PET-OMat-S (machine-learned potential) predicts that scandium nitride (Sc$_3$N$_2$) (P$\bar{3}$m1, trigonal) ((0001) plane strained biaxially by +1.5%) (remark: without LO-TO splitting) has a maximum zone-center phonon frequency (no LO-TO splitting) of 513 cm-1. r²SCAN gives Al$_4$GeO$_8$ (C2/m, monoclinic) a cell volume per atom of 9.9 Å³/atom. HSE predicts that calcium gallium niobium oxide (Ca$_2$GaNbO$_6$) (I4/m, tetragonal) has a calculated band gap of 5.32 eV. GGA-PBEsol predicts that ordered YSc$_{0.5}$In$_{0.5}$N$_2$ (Cmmm, orthorhombic) ((001) plane strained biaxially by -1.2%) has a lowest optical-branch frequency at the BZ center (negative for an imaginary mode) of 90.94 cm-1. MS2 gives Y2CBr2 (R-3m) (remark: doubtful: it includes the strain energy of another functional's geometry) a formation energy from the elements of -1.48 eV per atom. HISS gives Ca$_2$Co$_3$Au intermetallic (R$\bar{3}$m, rhombohedral) ((10$\bar{1}$0) plane strained biaxially by +1%) a cell volume per atom of 19.9 Å³/atom. HSE predicts that Au$_5$Ag intermetallic (P2/m, monoclinic) has a cell volume per atom of 17.6 Å³/atom. GGA-PBEsol predicts that Al$_5$In$_2$P$_3$Sb$_4$ (R3m, rhombohedral) has a lowest optical-branch frequency at the BZ center (negative for an imaginary mode) of 24.71 cm-1.